crystal & symmetry & system & functional & one-dimensional root-mean-square displacement of palladium at 298 K from r2SCAN [Å] \\
\hline
MnP-type PdGe & - & element: Pd & r2SCAN, harmonic & 0.083 \\
B2 PdAl & #221 & element: Pd & r2SCAN, harmonic & 0.093 \\
calcium palladium germanide CaPd$_4$Ge$_2$ & #136 & element: Pd & r2SCAN, harmonic & 0.087 \\